Calculated properties

crystal & space group & case & functional & remark & enthalpy of formation [eV/atom] \\
\hline
ZnSnO3 (zinc metastannate) & Cm & - & PBE & - & -1.4 \\
NaTiNI & R3m & - & revPBE & - & -0.8 \\
LiBC (lithium borocarbide) & P63/mmc & - & PBEsol+D3(BJ) & doubtful: it includes the strain energy of another functional's geometry & -0.4 \\
Cd2SSe & Cm & Cm chemical order, 50% hetero-pairs & PBE & - & -0.6 \\
AlMoN2 & R-3m & - & LDA & doubtful: it includes the strain energy of another functional's geometry & -1.3 \\
LiPd2Mg & Fm-3m & - & rev-vdW-DF2 & - & -0.6 \\
RbGaMnO4 & Imm2 & - & PBE+U & - & -1.9 \\
Hf2SnSiO8 & Immm & - & MACE-MPA-0 (machine-learned potential) & - & -2.9 \\